uncoated RuO2(110) substrate, ordered monolayer of the amine C12H27N (R-NH2 → RNH2*, R = dodecyl), 3.4 molecules per nm², 2 per cell by rev-vdW-DF2 (remark: r2SCAN+rVV10's magnetism here may be an artefact; without spin, though the layer may be magnetic) => tail gauche bond count 0 per cell, average number of bonds to the surface 1 per molecule, average N(molecule)–Ru(surface) bond distance 2.18 Å
uncoated TiN(100) substrate, ordered monolayer of the sulfonic acid C4H10O3S (R-SO3H → RSO3* + ½ H2, R = butyl), 3.2 molecules per nm², 2 per cell by rev-vdW-DF2 => tail gauche bond count 0 per cell, average number of bonds to the surface 2 per molecule, average O(molecule)–Ti(surface) bond distance 2.10 Å
uncoated rutile-phase GeO2(110), ordered monolayer of the carboxylic acid C5H10O2 (R-COOH → RCOO* + H*, R = butyl, H* on a surface anion), 3.74 molecules per nm², 2 per cell by rev-vdW-DF2 (remark: sensitive to the slab's thickness) => tail gauche bond count 0 per cell, average number of bonds to the surface 1.5 per molecule, average O(molecule)–Ge(surface) bond distance 2.00 Å
bare RuAl(110), ordered monolayer of the sulfonic acid C8H18O3S (R-SO3H → RSO3* + ½ H2, R = octyl), 3.99 molecules per nm², 1 per cell by rev-vdW-DF2 (remark: r2SCAN+rVV10's magnetism here may be an artefact) => tail gauche bond count 0 per cell, average number of bonds to the surface 2 per molecule, average O(molecule)–Ru(surface) bond distance 2.14 Å
uncoated rutile-phase SnO2(110), ordered monolayer of the alcohol C10H5F17O (R-OH → RO* + H*, R = 1H,1H,2H,2H-perfluorodecyl, H* on a surface anion), 3.11 molecules per nm², 2 per cell by rev-vdW-DF2 (remark: sensitive to the slab's thickness) => tail gauche bond count 0 per cell, average number of bonds to the surface 1 per molecule, average O(molecule)–Sn(surface) bond distance 2.05 Å
uncoated NiAl(110) substrate, ordered monolayer of the amine C10H6F17N (R-NH2 → RNH2*, R = 1H,1H,2H,2H-perfluorodecyl), 3.46 molecules per nm², 2 per cell by rev-vdW-DF2 => tail gauche bond count 0 per cell, average number of bonds to the surface 1 per molecule, average N(molecule)–Al(surface) bond distance 2.15 Å
uncoated GaN(10-10) substrate, ordered monolayer of the amine C12H27N (R-NH2 → RNH2*, R = dodecyl), 3.04 molecules per nm², 1 per cell by rev-vdW-DF2 (remark: protons moved, so the layer isn't quite the equation's product) => tail gauche bond count 0 per cell, average number of bonds to the surface 1 per molecule, molecule–substrate bond length d(N–Ga) 1.90 Å
bare Nb(110), ordered monolayer of the carboxylic acid C5H10O2 (R-COOH → RCOO* + ½ H2, R = butyl), 5.21 molecules per nm², 2 per cell by rev-vdW-DF2 (remark: a carboxylate has bent over, and binds through its carbon too) => tail gauche bond count 0 per cell, average number of bonds to the surface 8.5 per molecule, average O(molecule)–Nb(surface) bond distance 2.26 Å, average C(molecule)–Nb(surface) bond distance 2.50 Å